| Crystal | Space group | Method | K0 [GPa] | lab value |
|---|---|---|---|---|
| CsAu2In2 | I4/mmm | r²SCAN | 40 | - |
| Ca3Rh2Bi3 | Cmcm | r2SCAN+rVV10 | 64 | - |
| chalcopyrite CuAlS2 | I-42d | r²SCAN | 88 | bulk modulus 94 GPa (chalcopyrite) |
| MoTeSe | P-3m1 | r2SCAN+rVV10 | 42 | - |
| Na2Mg3Mo4O16 | P1 | r²SCAN | 61 | - |
| TbPd2Si2 | I4/mmm | r²SCAN | 143 | - |
| Zr2Fe3Ir | R-3m | r²SCAN | 163 | - |
| Sr7In3O2 | I4/mmm | r²SCAN | 34 | - |